First-principles data

With optB86b-vdW, we obtain for a neutral missing titanium atom (v_Ti) (site 4 of 4) in Ti4WAl2C3 (R3m) (40-atom host supercell, chemical potentials taken from the elemental phases) (remark: doubtful: it includes the strain energy of another functional's geometry) an energy of formation of 5.28 eV.
Calculations on CaAuZn3 (Cmcm) with SevenNet-0 (machine-learned potential) yield a GH of 9.74 GPa, a Young's modulus (Voigt–Reuss–Hill average) of 27.70 GPa, a Hill-averaged Poisson ratio of 0.422, an isotropic aggregate VP of 3.136 km s⁻¹, a polycrystalline shear wave velocity of 1.155 km s⁻¹ and a Debye temperature from elastic constants of 144.5 K.
Calculations on neutral lanthanum on the iridium site (La_Ir) (site 1 of 3) in La4Ir3Cu (Pmm2) (32-atom host supercell, chemical potentials taken from the elemental phases) with DFT-HSE06 (remark: doubtful: it includes the strain energy of another functional's geometry) yield an energy of formation of 1.44 eV.
With MACE-MPA-0 (machine-learned potential), we obtain for a (100)-oriented surface of TiW2Mn (P4/nmm) (6.5 Å thick film) an E_surf of 2.67 J m⁻².
Calculations on the (001) surface of KScTi2O6 (C2/c) (8.8 Å film) with EV93 yield an ionization potential (IP) of 5.33 eV.
With HISS, we obtain for a (100)-oriented surface of SrCa2Cu9 (C2/m) (4.2 Å thick film) a computed energy band gap of 0.00 eV.
With DFT-r2SCAN, we obtain for a (010)-oriented surface of HgZn3STe3 (Amm2) (21.2 Å thick film) a computed lowest direct band-gap energy E_dir of 0.525 eV.
Calculations on Sb substituting for Sn in La5AuSn2 (Pbam) (1 in 8) with r2SCAN+SOC (remark: doubtful: it includes the strain energy of another functional's geometry) yield a substitution energy of -0.89 eV.